Simulation summary

When an isolated slab with 4 metal-atom layers built from bulk ferroelectric Pca21 Hf0.5Zr0.5O2 in the (101) orientation (polar axis [001], Hf planes alternating with Zr planes, 1×2 cell, 1 × (O²⁻ adsorbed on the + face, O²⁻ removed from the − face) per 74 Å² cell) is calculated with r²SCAN+rVV10 (remark: not checked against measurements; it may have no barrier to the lower form; only metastable), the surface stress along the cell's 5.04 Å edge (positive if tensile) is -1.62 N/m, the surface stress perpendicular to the cell's 5.04 Å edge (positive if tensile) is 3.88 N/m and the magnitude of the shear surface stress along the cell's 5.04 Å edge is 0.18 N/m.
When an unsupported (100) nanosheet comprising 5 cationic layers of c-HfO2 (Fm-3m) (uncovered surfaces, symmetry kept fixed) is calculated with r²SCAN+rVV10 (remark: not checked against measurements; keeps its phase only while its symmetry is held), the surface stress along the cell's 5.04 Å edge (positive if tensile) is 3.79 N/m, the surface stress perpendicular to the cell's 5.04 Å edge (positive if tensile) is 3.79 N/m and the magnitude of the shear surface stress along the cell's 5.04 Å edge is 6.55 N/m.